DFT results

formula & space group & method & result \\
\hline
K4H3Br & Pmmm & DFT (PBEsol) & volume per atom 26.5 Å^3/atom \\
PdV6Sb & Pm-3 & DFT-LDA & magnetic moment 0.00 μB/atom \\